Calculations on TaRuNiAl in P4mm with PET-OMat-S (machine-learned potential) yield a bulk modulus of 192 GPa.